Simulation summary

Within r2SCAN, Ag6Au7 (R-3m) is found to have a mean atomic volume of 18.6 Å^3/atom. the niobium nickel arsenide Nb₂NiAs (No. 11) was studied in r2SCAN, where its rms electron velocity at the Fermi level equals 3.21 10⁵ m/s, its ωp,a equals 3.05 eV, its plasma frequency along the b axis equals 3.70 eV and its ωp,c equals 2.60 eV. Within HSE06, ZnGaPS (No. 25) is found to have a calculated E_gap of 1.70 eV. Within r2SCAN, Hg2SnSe4 (I-4) is found to have a r2SCAN-calculated ε_inf of 9.52. Within r2SCAN, a (111) slab of copper manganese telluride CuMn₂Te₄ (No. 227) is found to have a WF of 4.75 eV. Ag₂CdSiTe₃Se (No. 1) was studied in r2SCAN+rVV10, where its shear modulus μ equals 13 GPa and its Young's modulus equals 36 GPa. Within r2SCAN, the silver neptunium selenide AgNpSe₂ (No. 14) is found to have a bulk modulus B of 61 GPa. the strontium calcium oxide SrCa₂O₃ (No. 164) was studied in DD-r2SCANH with spin-orbit coupling, where its calculated E_gap equals 6.36 eV. an intermetallic Mn₃Pt(101̄1) slab (No. 194) was studied in r2SCAN, where its surface formation energy equals 1.76 J m-2. Within r2SCAN, a (118) slab of yttrium rhodium gallium germanide YRhGa₃Ge (No. 107) is found to have a surface formation energy of 1.11 J m-2. Sr2H2Te (I4/mmm) was studied in optB86b-vdW, where its magnetic moment per atom equals 0.00 μ_B/atom. Within HSE06 with spin-orbit coupling, rocksaline MgMoN₂ is found to have a DOS effective mass of electrons in the n region of 2.65 m_0 and a calculated difference between the lowest direct and fundamental band gaps (E_dir − Eg) of 1.09 eV. defect chalcopyrite CdAl2Te4 (I-4) was studied in Boltzmann equation in r2SCAN+rVV10, where its ratio of κL in the most conductive direction to that in the least conductive at 300 K (Boltzmann transport, r²SCAN) equals 1.08, its minimum principal component of κph(300 K) from the BTE at the r²SCAN level equals 3.51 W/m·K, its mean fractional phonon linewidth ⟨Γ/ω⟩ at T = 300 K from vdW-corrected r²SCAN equals 0.9 % and its average lattice thermal conductivity at 300 K from the Boltzmann transport equation with r2SCAN equals 3.60 W/m·K. Within HSE06, the lanthanum platinum oxide La₂Pt₂O₇ (No. 227) is found to have a magnetic moment per atom of 0.00 μ_B/atom. intermetallic Ti₃V (No. 63) was studied in r2SCAN, where its density ρ equals 4.79 g/cm^3, its formation energy with respect to competing phases equals 1 meV per atom, its cohesive energy equals 4.69 eV atom⁻¹ and its D(EF) equals 0.94 per eV per atom. Within r2SCAN, ordered Mg₀.₅Cd₀.₅GeP₂ (No. 82) is found to have a mean atomic volume of 22.2 Å^3/atom.